Simulation summary

r2SCAN+rVV10 gives the ligand transfer F* + SiHCl(CH3)2 → Cl* + SiHF(CH3)2, which hands Cl to a top Al atom (originally bonded to 4 F and 2 O) on AlOF in the amorphous phase (1.39 nm² cell) (remark: this method missed its lab check on barriers; a more strongly bound state lies off this path; one site of one small amorphous model; the starting site has a lower form) an overall barrier (largest rise from any state to a later one, desorption included) of 1.19 eV.